First-principles data

Within r2SCAN + spin-orbit coupling + Boltzmann transport, AlB2-type NbB2 (space group P6/mmm, no. 191) (remark: the same calculation in r2SCAN missed its lab check) is found to have an a-axis phonon-limited resistivity at 373 K of 13.5 μΩ·cm, a c-axis phonon-limited resistivity at 373 K of 13.2 μΩ·cm and a directionally averaged electron-phonon resistivity at 373 K of 13.4 μΩ·cm.
polar orthorhombic (Pca21) Hf0.5Zr0.5O2 with uncompensated vacancies on 3.12% of the O sites ((111) film at 0% biaxial strain, one quasi-random Hf16Zr16O62 cell) was studied in LDA (remark: not checked against measurements), where its average clamped static dielectric constant equals 22.8, its out-of-plane static relative permittivity of the film, strain-clamped equals 22.7, its tr(ε_∞)/3 equals 5.83, its static dielectric constant for E ∥ a (long axis), clamped cell equals 20.5, its constant-strain static dielectric constant, b-axis component equals 24.9 and its low-frequency dielectric constant along [001], the polar axis, at constant strain equals 22.9.
MoO2Cl(ad) → MoO2(ad) + Cl(ad) on β-Mo2N(001) (Mo/N-terminated) was studied in r2SCAN+rVV10//rev-vdW-DF2 (remark: the same calculation in rev-vdW-DF2 missed its lab check; may include the slab's own magnetism), where its reaction barrier measured from the adsorbed reactant equals 0.35 eV.
A Ga atom (bonded to 4 O; 3.13 Å from the defect) at an O vacancy holding one H (charge -1; as H on metal; the missing O was bonded to 1 In, 1 Ga and 2 Zn; nearest metals Zn at 1.6 Å, In at 1.6 Å, Zn at 2.1 Å, Zn at 2.4 Å and Ga at 2.9 Å) in amorphous In-Ga-Zn-O (In:Ga:Zn = 1:1:4) was studied in r2SCAN (remark: not checked against measurements; a learned potential made the glass; it may ionize in a larger cell; metals trap two of the electrons, and in HSE06 such forms are almost never as stable as charge +1; without the cell's charged background, about 0.2 eV higher per unit of positive charge; with the core hole its sign may differ), where its Ga 1s binding energy shift in the initial-state approximation, relative to the Ga mean in the pristine film equals 0.44 eV and its initial-state gallium 1s core-electron binding energy minus that of the same atom without the defect equals -0.03 eV.
Within HISS, interstitial hydrogen near the GeO2/Ge(001) heterointerface (0.8 Å into the amorphous GeO2 from interface 1, bonded to 1 O at charge +1, bonded to 1 O at charge -1, Fermi level at the VBM of Ge, against H2 molecules) (remark: one site in one model; the H stays a proton, with its electrons on the stack's own atoms; not checked against measurements) is found to have an E_f (q = 0) of 1.04 eV.
the second transition state in the aqueous cleavage of the Si-O bond of Si(OH)F2-OH by acid hydrolysis with H3O⁺ (3 further explicit waters, etchant at 1 mol/L, associative path; at this point: H transfer) was studied in ωB97M-V/SMD//B3LYP-D4, where its Wiberg bond index of the Si–O bond to the leaving group equals 0.62, its central Si atomic charge (IAO) equals 2.01 e and its IAO partial charge of the leaving oxygen atom equals -0.77 e.
Within RPBE on rescaled rev-vdW-DF2 geometries, substitutional I at the Co site 0.1 Å below the Co/Si-terminated CoSi(100) surface (I relaxes off the site) (remark: the same calculation in rev-vdW-DF2 missed its lab check on pure metals; the clean slab may be magnetic; metastable, as the impurity lies lower away from the site) is found to have an energy to replace cobalt with iodine, using ferromagnetic solid cobalt and gas-phase HI minus ½ H2 as reservoirs of 0.24 eV.
Within r2SCAN+rVV10, monoclinic HfO2 of space group P21/c doped with La at a 6.25% cation-site fraction and F at a 3.12% anion-site fraction (stress-free, one quasi-random Hf30La2O62F2 cell) (remark: not checked against measurements) is found to have a calculated band-gap energy (counting any defect levels) of 4.65 eV.
Within PBE0-D3(BJ)//ωB97X-D3(BJ), the gas-phase dissociative electron attachment e⁻ + VEtCl3 → VEtCl2 + Cl⁻ (remark: not checked against measurements) is found to have a thermodynamic threshold energy at 0 K of -0.19 eV.
Within PBE0-D3(BJ)/SMD//B3LYP-D4 with no outer waters, the complexation reaction [Ge(C6H4O2)(OH)2(H2O)] + C6H6O2 ⇌ [Ge(C6H4O2)2(H2O)2] + H2O in aqueous medium (ligand, in any protonation state: catecholate) (remark: not checked against measurements, and ωB97M-V/SMD's mean absolute error on binding constants is 8.1 log units) is found to have a decimal logarithm of the equilibrium constant K at 25 °C of -1.8.
Within PBEsol, interstitial calcium in CaSi (space group Cmcm, no. 63) (remark: the same calculation in r2SCAN missed its lab check on diffusion in compounds) is found to have a migration barrier along the a axis of 0.80 eV, a diffusion activation energy Q along the a axis, defect formation plus migration, stoichiometric composition at 300 °C of 4.29 eV, a migration energy along the c axis of 1.16 eV and a defect formation energy plus migration barrier along the c axis, stoichiometric crystal at 300 °C of 4.65 eV.
Within RPBE on r2SCAN+rVV10 geometries, a ferroelectric Pca2_1 Hf0.5Zr0.5O2(111) film sandwiched between Ru(0001) electrodes under short-circuit conditions (6 cation planes thick, ordered alloy, hcp Ru strained to fit the film, abrupt single-domain model, polarization counted from cubic fluorite, with Ta in place of all the outermost cations and 1/2 O added for each outermost cation at its top interface, polarized away from the top interface) (remark: not checked against measurements) is found to have a top-interface CBO shift from the stoichiometric-interface value of -0.57 eV.
An O atom (bonded to 2 Ga and 1 Zn; to 1 In, 2 Ga and 1 Zn without the defect; 2.02 Å from the defect) at interstitial H (charge -1; as a hydroxyl; nearest metals Ga at 2.4 Å, Zn at 2.5 Å, Zn at 2.5 Å, In at 2.6 Å and Ga at 2.8 Å) in amorphous In-Ga-Zn-O (In:Ga:Zn = 1:2:1) was studied in r2SCAN (remark: such values missed their lab check; a learned potential made the glass; metals trap two of the electrons, and in HSE06 such forms are almost never as stable as charge +1), where its ¹⁷O QCC (C_Q) equals 3.50 MHz and its EFG asymmetry parameter η equals 0.77.
Within r2SCAN on r2SCAN+rVV10 geometries, intact adsorbed AlHMe2 on SiO2 (amorphous, 4.1 surface OH per nm²) (coverage 0.69 per nm²) (remark: one small patch, and a learned potential made the glass; the surface is metastable, as it has a lower form; at best metastable, as a reacted form is lower) is found to have a ΔE_vac (adsorbate-covered minus adsorbate-free surface) of 0.47 eV.
the saddle point of the gas-phase WCl6 + HN(CH3)2 → W(N(CH3)2)Cl5 + HCl protolysis step (singlet path) was studied in ωB97X-D3(BJ), where its imaginary frequency ν‡ (absolute value) equals 208 cm^-1 and its net Hirshfeld charge on the first reactant moiety equals -0.17 e.
the reaction CH3C(C)O* + O* → CH2C(C)O* + OH* on Mo(110) was studied in harmonic transition-state theory on RPBE//rev-vdW-DF2, where its 200 °C forward rate constant per site at unit coverages, log10(k/s⁻¹) equals -3.8, its 300 °C forward rate constant per site at unit coverages, log10(k/s⁻¹) equals -1.0, its 400 °C forward rate constant per site at unit coverages, log10(k/s⁻¹) equals 1.0 and its log10 of the reverse rate constant in s⁻¹ at 300 °C, per site at unit coverages equals 8.6.